First-principles data

r2SCAN+U run on SrNi2As2O8 (R-3) finished: valence-band separation E_v1 − E_v2 within the VBM spin channel = 0.02 eV
r2SCAN+rVV10 run on Cs5TcO4Cl2 (Amm2) finished: m_e* along c = 2.1 m₀, conduction-band effective mass along a = 4.5 m₀, electron effective mass along the b axis = 5.1 m₀
r²SCAN run on mercury chromium selenide HgCr5Se8 (C2/m) finished: D(E_F) = 0.29 per eV per atom
r²SCAN run on Fe-Pt-Cu compound FePt7Cu4 (C2/m) finished: plasma frequency = 3.91 eV, r.m.s. Fermi speed = 3.99 ×10⁵ m/s, product of resistivity and mean free path = 14.9 ×10⁻¹⁶ Ω m², smallest intraband plasma frequency = 3.21 eV, highest plasma frequency ω_p in any direction = 4.53 eV, electrical resistivity times electron mean free path (ρ·λ) for transport along the best axis = 11.7 ×10⁻¹⁶ Ω m²